{"compound": "3C-SiC", "space_group": "F-43m", "system": "Al on Si's site next to C on Si's site, 3C polytype, charge 0, spin 1/2, about Cs symmetry, nucleus: Si with 4 C at 1.86 to 1.94 Å, 1.94 Å from the atom with the most spin, mean of 2 alike", "method": "r²SCAN on HSE06 geometries", "remark": "the isotropic part lacks core polarization", "isotropic ²⁹Si hyperfine coupling a [MHz]": 22.1, "axial ²⁹Si hyperfine coupling b (A∥ = a + 2b) [MHz]": -1.22}
{"compound": "zincblende SiGe", "space_group": "F-43m", "system": "V_Si–Sn_Ge complex, an ordered alloy, charge 0, spin 1, about C3v symmetry, nucleus: Si with 4 Ge at 2.39 to 2.41 Å, 2.4 Å from the atom with the most spin, mean of 6 alike", "method": "DD-PBE0 on HSE06 geometries", "remark": "the ground state is unsure; probably depends on the cell's size; the isotropic part lacks core polarization", "isotropic ²⁹Si hyperfine coupling a [MHz]": -3.68, "axial ²⁹Si hyperfine coupling b (A∥ = a + 2b) [MHz]": -2.24}
{"compound": "c-silicon", "system": "Zn_Si–Te_Si complex, charge +1, spin 1/2, about Cs symmetry, nucleus: Si with 4 Si at 2.35 to 2.36 Å, 3.79 Å from the atom with the most spin, mean of 2 alike", "method": "PBEsol on HSE06 geometries", "remark": "probably depends on the cell's size; the isotropic part lacks core polarization", "isotropic ²⁹Si hyperfine coupling a [MHz]": -4.34, "axial ²⁹Si hyperfine coupling b (A∥ = a + 2b) [MHz]": -2.44}